formula, space group, case, functional, remark, result
tetragonal Pd1 Sb3 Zr2, No. 115, relaxed using the r2SCAN functional, PBEsol + Boltzmann transport with a constant mean free path, the same calculation in r2SCAN missed its lab check; a component's sign depends on the scattering that is assumed; so anisotropic that a polycrystal's value can lie far from the mean, ordinary weak-field Hall coefficient at 295 K (negative if electron-like) (field along a) 5.21 ×10⁻¹⁰ m³/C; ordinary weak-field Hall coefficient at 295 K (negative if electron-like) (field along c) 0.207 ×10⁻¹⁰ m³/C; ordinary weak-field Hall coefficient at 295 K (negative if electron-like) (averaged over directions) 3.54 ×10⁻¹⁰ m³/C
TaNi2TeSe, Pnma, "r2SCAN structure, axes b < a < c", PBEsol + Boltzmann transport with a constant relaxation time, "the same calculation in r2SCAN missed its lab check on Hall coefficients for a constant mean free path; without dispersion, so weakly bound layers or chains may lie too far apart; a component's sign depends on the scattering that is assumed; so anisotropic that a polycrystal's value can lie far from the mean; numerically unsure, as it hardly conducts in one direction", ordinary weak-field Hall coefficient at 295 K (negative if electron-like) (field along a) -0.742 ×10⁻¹⁰ m³/C; ordinary weak-field Hall coefficient at 295 K (negative if electron-like) (field along b) 0.045 ×10⁻¹⁰ m³/C; ordinary weak-field Hall coefficient at 295 K (negative if electron-like) (field along c) 6.32 ×10⁻¹⁰ m³/C; ordinary weak-field Hall coefficient at 295 K (negative if electron-like) (averaged over directions) 1.87 ×10⁻¹⁰ m³/C
monoclinic In4 Sr1, No. 12, "relaxed using the r2SCAN functional, b the shortest axis and a the longest", r2SCAN + spin-orbit coupling + Boltzmann transport with a constant relaxation time, the same calculation in r2SCAN missed its lab check on Hall coefficients for a constant mean free path; the mean Hall coefficient's sign depends on the scattering that is assumed; so anisotropic that a polycrystal's value can lie far from the mean, ordinary weak-field Hall coefficient at 295 K (negative if electron-like) (averaged over directions) 2.36 ×10⁻¹⁰ m³/C
hexagonal Ba1 Cd1 Ge1, No. 194, relaxed using the r2SCAN functional, LAK + Boltzmann transport with a constant relaxation time, "the same calculation in r2SCAN missed its lab check on Hall coefficients for a constant mean free path; its Fermi surface is small, so slight doping could change this greatly; the mean Hall coefficient's sign depends on the scattering that is assumed; so anisotropic that a polycrystal's value can lie far from the mean", ordinary weak-field Hall coefficient at 295 K (negative if electron-like) (field along a) 229 ×10⁻¹⁰ m³/C; ordinary weak-field Hall coefficient at 295 K (negative if electron-like) (field along c) 820 ×10⁻¹⁰ m³/C; ordinary weak-field Hall coefficient at 295 K (negative if electron-like) (averaged over directions) 426 ×10⁻¹⁰ m³/C
tetragonal Nb3 Si1, No. 82, relaxed using the r2SCAN functional, PBEsol + Boltzmann transport with a constant mean free path, the same calculation in r2SCAN missed its lab check; a component's sign depends on the scattering that is assumed, ordinary weak-field Hall coefficient at 295 K (negative if electron-like) (field along a) -2.08 ×10⁻¹⁰ m³/C; ordinary weak-field Hall coefficient at 295 K (negative if electron-like) (field along c) -2.98 ×10⁻¹⁰ m³/C; ordinary weak-field Hall coefficient at 295 K (negative if electron-like) (averaged over directions) -2.38 ×10⁻¹⁰ m³/C
cubic Lu1 Tl3, No. 221, relaxed using the r2SCAN functional, r2SCAN + Boltzmann transport with a constant mean free path, "this method missed its lab check; the bands' parts of the mean Hall coefficient nearly cancel, so unequal scattering could change even its sign", ordinary weak-field Hall coefficient at 295 K (negative if electron-like) -0.174 ×10⁻¹⁰ m³/C
B2 LaMg, -, relaxed using the r2SCAN functional, PBEsol + Boltzmann transport with a constant relaxation time, the same calculation in r2SCAN missed its lab check on Hall coefficients for a constant mean free path, ordinary weak-field Hall coefficient at 295 K (negative if electron-like) -1.51 ×10⁻¹⁰ m³/C
tetragonal Ba1 Cu8 P4, No. 87, relaxed using the r2SCAN functional, r2SCAN + spin-orbit coupling + Boltzmann transport with a constant mean free path, the same calculation in r2SCAN missed its lab check; so anisotropic that a polycrystal's value can lie far from the mean, ordinary weak-field Hall coefficient at 295 K (negative if electron-like) (field along a) 3.69 ×10⁻¹⁰ m³/C; ordinary weak-field Hall coefficient at 295 K (negative if electron-like) (field along c) 3.77 ×10⁻¹⁰ m³/C; ordinary weak-field Hall coefficient at 295 K (negative if electron-like) (averaged over directions) 3.72 ×10⁻¹⁰ m³/C
CsCl-type PdBe, -, relaxed using the r2SCAN functional, HSE06 + Boltzmann transport with a constant relaxation time, the same calculation in r2SCAN missed its lab check on Hall coefficients for a constant mean free path; the lattice has imaginary phonons at 295 K in one or more functionals; the mean Hall coefficient's sign depends on the scattering that is assumed, ordinary weak-field Hall coefficient at 295 K (negative if electron-like) 0.600 ×10⁻¹⁰ m³/C
ZrPd2, I4/mmm, r2SCAN structure, PBEsol + Boltzmann transport with a constant mean free path, the same calculation in r2SCAN missed its lab check; the lattice has imaginary phonons at 295 K in one or more functionals; the mean Hall coefficient's sign depends on the scattering that is assumed; so anisotropic that a polycrystal's value can lie far from the mean, ordinary weak-field Hall coefficient at 295 K (negative if electron-like) (field along a) -0.419 ×10⁻¹⁰ m³/C; ordinary weak-field Hall coefficient at 295 K (negative if electron-like) (field along c) 2.14 ×10⁻¹⁰ m³/C; ordinary weak-field Hall coefficient at 295 K (negative if electron-like) (averaged over directions) 0.434 ×10⁻¹⁰ m³/C
Heusler LuCu2In, Fm-3m, r2SCAN structure, r2SCAN + spin-orbit coupling + Boltzmann transport with a constant relaxation time, the same calculation in r2SCAN missed its lab check on Hall coefficients for a constant mean free path; the mean Hall coefficient's sign depends on the scattering that is assumed, ordinary weak-field Hall coefficient at 295 K (negative if electron-like) -0.153 ×10⁻¹⁰ m³/C
tetragonal Pt2 Si2 Y1, No. 139, relaxed using the r2SCAN functional, HSE06 + Boltzmann transport with a constant relaxation time, the same calculation in r2SCAN missed its lab check on Hall coefficients for a constant mean free path, ordinary weak-field Hall coefficient at 295 K (negative if electron-like) (field along a) 1.77 ×10⁻¹⁰ m³/C; ordinary weak-field Hall coefficient at 295 K (negative if electron-like) (field along c) -1.62 ×10⁻¹⁰ m³/C; ordinary weak-field Hall coefficient at 295 K (negative if electron-like) (averaged over directions) 0.637 ×10⁻¹⁰ m³/C